Calculated properties

the gas-phase dissociation ScCl3(OMe2) → ScCl3 + Me2O was studied in CCSD(T)//ωB97X-D3(BJ) (remark: not checked against measurements), where its bond dissociation energy at 0 K equals 1.66 eV.

A pair made of substitutional N on the O site and substitutional Ti on the Zr site in monoclinic zirconium dioxide in P2$_1$/c (charge +2, spin 1/2, on the O site with 3 Zr at a mean 2.09 Å, about C1 symmetry, nucleus: Zr with 6 O at 2.05 to 2.27 Å and 1 N at 2.37 Å, 2.37 Å from the atom with the most spin) was studied in DD-PBE0 on HSE06 geometries (remark: not checked against measurements), where its quadrupole coupling eQVzz/h of ⁹¹Zr equals 30.5 MHz.

The reaction O-VO(OiPr)2* + H → O-VO(OiPr)* + iPrOH (ligand's removal by a hydrogen atom; following O-H* + VO(OiPr)3 → O-VO(OiPr)2* + iPrOH; the grafted V is bonded to one O of the surface) on α-cristobalite SiO2(101) with 4.9 single silanols per nm² (1.63 nm² cell) was studied in r²SCAN+rVV10 (remark: not checked against measurements), where its activation barrier (from the adsorbed state) equals 0.15 eV, its transition-state energy (relative to the separated reactants) equals 0.10 eV, its reverse barrier (from the adsorbed products) equals 2.19 eV and its overall barrier (largest rise from any state to a later one, desorption included) equals 1.20 eV.

A loss peak (mostly the symmetric C-H stretch of CH3 bonded to N) in the infrared difference spectrum (after less before, reacting groups only, field normal to the surface, 20 cm-1 line width) of the step O-H* + O-SiMe2(NMe2)* → (O)2SiMe2* + HNMe2 (earlier: SiMe2(NMe2)2 binds at O-H and loses NMe2 as HNMe2) on amorphous InGaZnO$_4$ with 6.9 OH/nm² (1.2 nm² cell) was studied in r²SCAN+rVV10 (remark: not checked against measurements; one small patch, and a learned potential made the glass; the product may have lower forms), where its infrared intensity lost (per cell, as that of one line of the same height) equals 23 km/mol.

the reaction 1/2 [ScI3]2(g) + 5/2 SiH4(g) → ScSi(s) + 3/2 SiI2(g) + 5 H2(g) was studied in ωB97M(2) with measured sublimation enthalpies and rev-vdW-DF2's formation energy of the solid (remark: the same calculation in ωB97M-V missed its lab check), where its reaction enthalpy at 298 K equals 3.26 eV.

Within r2SCAN, interstitial O near the interface of Al2O3 on cation-terminated In0.5Ga0.5As(001) (6.0 Å into the In0.5Ga0.5As from interface 2, the lower cation-terminated (001) face of In0.5Ga0.5As against Al2O3, bonded to 1 As + 1 Ga + 1 In at charge +2, bonded to 2 Ga + 2 In at charge -2) (remark: one site in one model; shallow levels aren't counted) is found to have a stable charge across the gap of In0.5Ga0.5As of 0.00 e.

zinc in place of an ruthenium atom in amorphous Ru$_{50}$Ti$_{50}$ (mean over sites) was studied in r2SCAN (remark: not checked against measurements; a learned potential made the glass; sites were chosen for an easy hop of the host's atom), where its binding energy to a neighbouring Ru vacancy (positive if they attract) equals -0.14 eV and its barrier to hop into a neighbouring Ru vacancy equals 0.44 eV.

an extra Re atom in amorphous Ta4N (relaxed from the largest voids, mean over sites) was studied in RPBE on r²SCAN geometries (remark: not checked against measurements; a learned potential made the glass), where its solution energy (against bulk Re) equals -0.11 eV.

planar-constrained hexagonal h-GaN with 6.25% of the cations replaced by Mg and 2.08% by W (stress-free, one quasi-random Ga44Mg3WN48 cell) was studied in HSE06 on r²SCAN+rVV10 geometries (remark: this method missed its lab check), where its theoretical band gap (counting any defect levels) equals 2.40 eV.

one Zr atom on free-standing monolayer 1H-MoS2 with a 21.8° tilt boundary of pentagons and heptagons, with Mo-Mo bonds was studied in HSE06+rVV10 on r²SCAN+rVV10 geometries (remark: not checked against measurements; assumes that the spin changes freely; leaving the opening costs more), where its barrier to pass through the sheet from where it lands equals 1.77 eV.

Ga on Al's site next to Zr on Al's site in alpha-Al2O3 in R-3c (charge -1, atom: Ga with 3 O at 1.92 Å, part of the defect) was studied in r2SCAN, where its Bader charge of Ga (ground state) equals 1.09 e.

Within HISS, a pair made of substitutional As on the Si site and substitutional B on the C site in 4H-silicon carbide in P6$_3$mc (on the quasi-cubic site of C and the quasi-cubic site of Si, net spin 1 μB at charge +1 and 0 μB at charge 0) (remark: such values missed their lab check) is found to have an emission width at 0 K (electron capture at charge +1) of 0.47 eV.